DFT (LDA) predicts that orthorhombic indium phosphate (space group Pnma) (+2.4% strain along [010], no Poisson relaxation) has an energy relative to the unstrained structure of 3.725 meV atom⁻¹ and a stress along the uniaxial loading direction (positive for tension) of 4.047 GPa.